Compound & Symmetry & Method & Cell volume per atom [A^3/atom] \\
\hline
In2Al4N5As & P3m1 & optPBE-vdW & 14.2 \\
triclinic CrPt$_4$ & P$\bar{1}$ & DFT (PBEsol) & 14.5 \\